La4MgCo in C2/c was studied in r²SCAN, where its average Bader charge of La equals 0.54 e, its average Bader charge of Mg equals -0.76 e and its average Bader charge of Co equals -1.40 e.

Within r²SCAN, K3NbOHF7 in C2/c is found to have a minimum H–F interatomic distance of 1.13 Å, a minimum Nb–O interatomic distance of 1.75 Å, a minimum Nb–F interatomic distance of 1.96 Å and a minimum K–F interatomic distance of 2.59 Å.

Within r²SCAN, GaMgLa6 in I4/mmm is found to have a worst-axis ρ0λ of 70.5 ×10⁻¹⁶ Ω m².

La2ScRh3Ge4 in P-4m2 was studied in r²SCAN, where its worst-axis ρ0λ equals 43.3 ×10⁻¹⁶ Ω m².